According to r2SCAN, Hf<sub>2</sub>Cu<sub>7</sub> (space group C2/m) has a V/N of 13.5 Å^3/atom. At the r2SCAN level, SrY<sub>5</sub> (space group Cm) shows a mean Bader charge on strontium atoms of 0.92 e and a mean Bader charge on yttrium atoms of -0.18 e. At the r2SCAN+rVV10 level, CuC<sub>2</sub>NH<sub>2</sub>Br (space group P-1) shows a stiffness matrix element C<sub>11</sub> of 34.0 GPa, a stiffness matrix element C<sub>12</sub> of 13.5 GPa, a stiffness matrix element C<sub>13</sub> of 14.0 GPa, a stiffness matrix element C<sub>22</sub> of 20.4 GPa, a stiffness matrix element C<sub>23</sub> of 19.0 GPa and a stiffness matrix element C<sub>33</sub> of 44.0 GPa. According to r2SCAN, LaCuZn (space group P-6m2) has an unscreened free-electron (Drude) plasma energy of 4.76 eV, a minimum principal-axis bare plasma energy ħω_p,min of 3.88 eV, a lowest volume plasmon energy E<sub>p</sub> of 12.00 eV, a plasmonic FOM (−Re ε/Im ε) at 633 nm of 1.2, a solar-weighted absorptance of an optically thick sample of 30 % and a visible light transmittance of a 10 nm film of 40 %. According to r2SCAN+U, TlCuFeF<sub>6</sub> (space group C2) has an n-type DOS effective mass of 14 mₑ, a conduction band effective density of states N<sub>c</sub> at 300 K of 1.3e+21 per cm³, a separation between the lowest conduction band and the next one of the same spin of 3.24 eV, a ΔE from CBM to opposite-spin CBM of 0.73 eV, a m<sub>h</sub>* of 47 mₑ and a DOS effective mass m*<sub>DOS</sub> (holes) of 17 mₑ. At the r2SCAN level, YPt6Ge (space group P4/mmm) shows a density of states at the Fermi energy of 0.47 per eV per atom. According to r2SCAN, the 99Ru Mössbauer resonance in TlRu<sub>2</sub>(P<sub>2</sub>O<sub>7</sub>)<sub>2</sub> (space group P-1) has an average isomer shift relative to Ru metal of -0.52 mm/s. At the r2SCAN level, SmHP4O12 (space group P-1) shows an n-type DOS effective mass of 0.54 mₑ, a conduction band effective density of states N<sub>c</sub> at 300 K of 9.8e+18 per cm³, a gap to the next-higher conduction band of 0.58 eV, a m<sub>h</sub>* of 18 mₑ, a DOS effective mass m*<sub>DOS</sub> (holes) of 15 mₑ and a N<sub>v</sub> at 300 K of 1.5e+21 per cm³. According to r2SCAN+rVV10 shifted to the HSE06 gap, RbKSnSe2S (space group P-1) has an optical absorption edge at 1 μm⁻¹ (direct transitions only) of 3.04 eV, a theoretical offset of the absorption onset above the band gap of 0.14 eV, an optical absorption edge at 10 μm⁻¹ (direct transitions only) of 3.48 eV, an α<sub>dir</sub>(589 nm) of 0.00 per μm and a limiting efficiency of a 0.5-micrometre-thick solar cell based on the direct absorption spectrum of 4.0 %. According to r2SCAN, ZrNb<sub>2</sub>Fe<sub>9</sub> (space group R-3m) has a Zr 4d contribution to N(E<sub>F</sub>) in states per eV per Zr atom of 0.37, a Nb 4d contribution to N(E<sub>F</sub>) in states per eV per Nb atom of 1.33 and a Fe 3d contribution to N(E<sub>F</sub>) in states per eV per Fe atom of 0.43. According to r2SCAN, SrLaMg<sub>2</sub> (space group P4/mmm) has an unscreened free-electron (Drude) plasma energy of 2.90 eV, a minimum principal-axis bare plasma energy ħω_p,min of 1.99 eV, a lowest volume plasmon energy E<sub>p</sub> of 9.78 eV, a plasmonic FOM (−Re ε/Im ε) at 633 nm of 0.42, a solar-weighted absorptance of an optically thick sample of 40 % and a visible light transmittance of a 10 nm film of 35 %. According to r2SCAN, Fe4CoIr5 (space group Pmmm) has a bulk modulus of 253 GPa. At the r2SCAN+rVV10 level, Cs<sub>3</sub>ScU<sub>2</sub>Te<sub>6</sub> (space group C2/m) shows a formation energy per atom of -1.32 eV/atom. At the r2SCAN+rVV10 level, LiBa<sub>2</sub>GaS<sub>4</sub> (space group P2<sub>1</sub>/m) shows a stiffness matrix element C<sub>11</sub> of 89.8 GPa, a stiffness matrix element C<sub>12</sub> of 28.2 GPa, a stiffness matrix element C<sub>13</sub> of 35.8 GPa, a stiffness matrix element C<sub>22</sub> of 76.0 GPa, a stiffness matrix element C<sub>23</sub> of 21.4 GPa and a stiffness matrix element C<sub>33</sub> of 93.9 GPa. According to r2SCAN, Cu<sub>4</sub>ZnSi (space group Cmcm) has a CIE L* of 85, a CIELAB red-green coordinate a* of 4, a b* of 2 and a CIE 1976 a,b chroma of 4. According to r2SCAN, YAgAu<sub>2</sub>Zn<sub>2</sub> (space group P-3m1) has a stiffness matrix element C<sub>11</sub> of 178 GPa, a stiffness matrix element C<sub>12</sub> of 92.0 GPa, a stiffness matrix element C<sub>13</sub> of 74.9 GPa, a stiffness matrix element C<sub>33</sub> of 112 GPa, a stiffness matrix element C<sub>44</sub> of 29.8 GPa and a stiffness matrix element C<sub>14</sub> of -0.8 GPa.